DFT results

Ge7Si9 (10-4) (P1), top layer Ge3Si5, then Ge4Si4, from the bulk band edges by r²SCAN → ionization potential 4.90 eV
Zn2TeSe (11-3) (Cm), top layer Zn2TeSe, then Zn2TeSe, from the bulk band edges by HSE → ionization potential 5.76 eV
BeMgO2 (100) (Pna2_1), top layer MgO, then Be, from the bulk band edges by r²SCAN → ionization potential 6.09 eV
BaTeO3 (001) (P2_1/m), top layer O, then Te, from the bulk band edges by HSE → ionization potential 5.79 eV
CuLaOTe (102) (P4/nmm), top layer CuO, then Te, from the bulk band edges by r²SCAN → ionization potential 3.90 eV
EuAl3(BO3)4 (C2), (110) surface, ending in O over O and Al, from the bulk band edges by r²SCAN → ionization potential 7.38 eV
MoSeS (0001) (P-3m1), top layer Se, then Mo, from the bulk band edges by HSE → ionization potential 5.02 eV
SnTiO4 (100) (Cmmm), top layer O, then TiSnO2, from the bulk band edges by HSE → ionization potential 9.32 eV
β-Ti4Bi2O11 (010), top layer Ti4Bi2O11, then Ti4Bi2O11, from the bulk band edges by r²SCAN → ionization potential 6.20 eV
CdHg2S3 (100) (Cmc2_1), top layer HgS, then CdS, from the bulk band edges by HSE → ionization potential 5.62 eV
ZrHf7O16 (100) (P-1), top layer 2 O, then 2 O and Hf2O2, from the bulk band edges by r²SCAN → ionization potential 6.34 eV
aragonite-type SrCO3 (001), top layer SrO, then 2 O, from the bulk band edges by r²SCAN → ionization potential 4.92 eV